Simulation summary

With DFT-r2SCAN, we obtain for a Pb substitutional on Ge (PbGe) in α-quartz germanium dioxide (space group P3<sub>1</sub>21, trigonal) a Bader charge of the Pb atom (defect charge 0) of 2.13 e and a Bader charge of the Pb atom (defect charge -2) of 1.43 e.